Computed values

TlMnFe2Br8 (Cm)
functional: hybrid DFT (HSE06)
maximum magnitude of the atomic-sphere moment μ(Mn): 4.47 μB
maximum magnitude of the atomic-sphere moment μ(Fe): 3.90 μB
maximum magnitude of the atomic-sphere moment μ(Br): 0.16 μB

Mg-Pd compound Mg6Pd (Cmcm, no. 63)
functional: DFT (r2SCAN)
occupation n_4d per Pd atom: 9.7
EF-referenced center of mass of the occupied Pd 4d partial DOS: -3.33 eV

GeI6Sn2 (P-31m, no. 162)
functional: r2SCAN+rVV10
valence-band hole effective mass within the ab plane: 1.5 mₑ
effective hole mass along the crystallographic c axis: 0.89 mₑ

praseodymium rhodium silicide (Pr2Rh3Si) (R-3m, no. 166)
functional: DFT (r2SCAN)
ħω_p (intraband, unscreened): 4.58 eV
minimum unscreened ħω_p over polarizations: 4.00 eV
lowest-energy plasmon: 14.73 eV
solar absorptance of an opaque sample: 41 %
visible transmittance T_vis at a film thickness of 10 nm: 21 %
hyperbolic bandwidth: 0.00 eV

palladium antimonide (Pd3Sb) (I4/mmm, no. 139)
functional: DFT (r2SCAN)
Im ε_inter at ħω = 3 eV: 10
Im ε_inter at ħω = 5 eV: 7.4

Li4HgSb2 (R-3m)
functional: r2SCAN+rVV10 shifted to the HSE06 gap
long-wavelength index of refraction: 2.80
optical permittivity ε_opt: 7.83
optical constant n at 589 nm: 3.55
Δn(λ → ∞): 1.159
birefringence (λ = 589 nm): 2.380
direct absorption onset at α = 1 μm⁻¹: 1.94 eV

Ge3Ir6LaSi (P-6m2, no. 187)
functional: DFT (r2SCAN)
EFG Vzz (La): -6.64 ×10²¹ V/m²
EFG asymmetry parameter η at the La site: 0.00
absolute value of the nuclear quadrupole coupling constant of lanthanum: 33.1 MHz
highest La NQR frequency: 7.09 MHz
EFG Vzz (Ge): 6.68 ×10²¹ V/m²
EFG asymmetry parameter η at the Ge site: 0.62

rubidium silver gold sulfide (RbAgAu2S2) (C2/m, no. 12)
functional: r2SCAN+rVV10
Au–S nearest-neighbor distance: 2.33 Å
Ag–S nearest-neighbor distance: 2.42 Å
Rb–S nearest-neighbor distance: 3.41 Å

Br5Cs2FU (Cm, no. 8)
functional: r2SCAN+U
magnetization: 0.067 T

lithium yttrium aluminum oxide (LiY2AlO) (P4/mmm, no. 123)
functional: DFT (r2SCAN)
product of resistivity and electron mean free path along the least favourable axis: 76.0 ×10⁻¹⁶ Ω m²

manganese gallium sulfide (Mn2Ga2S5) (P-3m1, no. 164)
functional: r2SCAN+rVV10
shear modulus G: 25.6 GPa
Young's modulus (Y): 65.0 GPa
transverse contraction ratio: 0.27
calculated density: 3.83 g/cm3
bulk modulus under hydrostatic loading: 43.8 GPa
universal anisotropy factor AU: 1.2
expt.: density = 3.73 g/cm³ (trigonal)

Ba-Sr-In compound Ba4SrIn6 (P-6m2, no. 187)
functional: DFT (r2SCAN)
EFG Vzz (Sr): -3.55 ×10²¹ V/m²
EFG asymmetry parameter η at the Sr site: 0.00
absolute value of the nuclear quadrupole coupling constant of strontium: 26.1 MHz
highest Sr NQR frequency: 4.36 MHz